* CrInTe4 (space group P2/m), -3% uniaxial strain along [010]: HSE06 hybrid DFT (remark: doubtful: it relaxed to a cell whose proportions differ from the given one's by over 8%) mean density of states in a window of roughly ±0.4 eV centred on EF 0.155 states/eV per atom, largest local spin magnetic moment μ_spin 3.340 μB, strain-induced change in total energy 7.002 meV/atom, uniaxial tensile stress (negative in compression) -2.299 GPa
* ScSeF (space group Pmmn, orthorhombic): r²SCAN+D3(BJ) ΔEf -2.87 eV atom⁻¹
* RhNiCuAl (space group Pmmm): PET-OMat-S (machine-learned potential) (remark: without LO-TO splitting) maximum zone-center phonon frequency (no LO-TO splitting) 347 cm-1
* InGe (space group F-43m): r2SCAN meta-GGA ρ_calc 5.371 g cm⁻³, mean nearest-neighbour (NN) spacing 2.660 Å, lattice parameter a 6.143 Å, average distance from the In site to its 4 nearest neighbors 2.660 Å
* C2H12Ga2N2 (space group P2_1/c, monoclinic), +2.25% shear deformation between [001] and [010]: r²SCAN+D3(BJ) (remark: doubtful) conduction-band effective mass 1.18 m0
* VCr2InB4 (space group Pmmm, orthorhombic): PET-OMat-S (machine-learned potential) average volume per atom 9.8 Å³ per atom
* Zr2SOH2Br2 (space group Pm, monoclinic), +2.4% shear deformation between [100] and [010]: MACE-MPA-0+D3(BJ) (machine-learned potential) strain-induced change in total energy 1.990 meV/atom, shearing stress 1.568 GPa
* MgTa2S4 (space group Pnnm, orthorhombic): MN15 calculated smallest direct gap 2.895 eV
* Sn5Te7 (space group P-3m1, trigonal): r²SCAN+rVV10 lattice parameter a 4.317 Å, c-axis length 23.71 Å, ρ_calc 6.451 g cm⁻³, mean nearest-neighbour (NN) spacing 3.007 Å
* PdPtSi2 (space group P4mm): AM05 average volume per atom 14.0 Å³ per atom
* RuNiAg2Al6 (space group Amm2, orthorhombic): PET-OMat-S (machine-learned potential) ΔEf -0.23 eV atom⁻¹
* Fe4CoNi2 (space group Fmm2, orthorhombic): r2SCAN meta-GGA magnetic moment 2.00 μB per atom